DFT results

With AM05, we obtain for Al4 As4 In1 P1 [R3m, rhombohedral] an electron effective mass m* of 0.34 m0. Calculations on Ba1 Cl1 O6 Rb1 Sr1 [R3m, rhombohedral] with rMS-RPBEl yield an electron effective mass m* of 0.74 m0. With PBEsol, we obtain for Cd1 Mg1 Se2 Te2 Zn2 [C2, monoclinic] (remark: doubtful: the cell isn't fully relaxed) an electron effective mass m* of 0.09 m0. With SG4, we obtain for Ga3AlP3Sb [R3m] an electron effective mass m* of 0.14 m0. Calculations on Cd4Hg2S3Se3 [Cm] with PBEsol yield an electron effective mass m* of 0.04 m0. Calculations on F6 K1 Na3 Rb2 [C2, monoclinic] with r²SCAN yield an electron effective mass m* of 0.55 m0. With r²SCAN, we obtain for Be2 Hg1 S1 Se2 [Cmc21, orthorhombic] an electron effective mass m* of 0.28 m0. With HSE06, we obtain for Ca2 O3 Zn1 [P21/m, monoclinic] an electron effective mass m* of 0.37 m0. Calculations on Mg3 Se4 Zn1 [P-43m, cubic] with GLLB-SC yield an electron effective mass m* of 0.22 m0. Calculations on Cs1 O4 Rb2 Re1 [I-4, tetragonal] with HSE06 (remark: doubtful) yield an electron effective mass m* of 1.21 m0. With PBEsol, we obtain for Be2 Br5 Cl1 Rb2 [Cm, monoclinic] an electron effective mass m* of 0.37 m0. Calculations on Ca2MgSe3 [Immm] with rev-vdW-DF2 (remark: doubtful) yield an electron effective mass m* of 0.41 m0. Calculations on KSnAs [P3m1] with PBEsol yield an electron effective mass m* of 0.09 m0. Calculations on LuAlTa2O8 [Cmmm] with WC yield an electron effective mass m* of 1.20 m0. With HISS, we obtain for Ba2 Bi1 O6 Os1 [R-3, rhombohedral] (remark: not the ground state) an electron effective mass m* of 0.62 m0. Calculations on Ba1 I1 Lu1 O6 [P312, trigonal] with PBEsol+D3(BJ) yield an electron effective mass m* of 0.60 m0. Calculations on O8 Ta1 Ti2 Y1 [I-4m2, tetragonal] with HSE06 yield an electron effective mass m* of 1.08 m0. Calculations on Au2 S1 Se3 Si1 Sr1 [P1, triclinic] with HSE06 yield an electron effective mass m* of 0.29 m0. With PBEsol, we obtain for Al1 Li2 O4 Sc1 [I-42m, tetragonal] (remark: doubtful: two programs disagree under PBEsol) an electron effective mass m* of 0.75 m0. With r2SCAN+SOC, we obtain for Mo3 S2 Se3 Te1 [Cm, monoclinic] (remark: doubtful) an electron effective mass m* of 0.62 m0. With r²SCAN, we obtain for Ba1 Ra1 Se2 [P4/mmm, tetragonal] (superlattice with 1/1 periodicity) (remark: doubtful) an electron effective mass m* of 0.43 m0. With PBEsol, we obtain for Br1 Ca4 I1 N2 [R-3m, rhombohedral] an electron effective mass m* of 0.54 m0. Calculations on Al1 As1 Ga2 In1 Sb3 [Amm2, orthorhombic] with HSE06 yield an electron effective mass m* of 0.05 m0. With r²SCAN, we obtain for Ra2LaBiO6 [C2/m] an electron effective mass m* of 0.46 m0.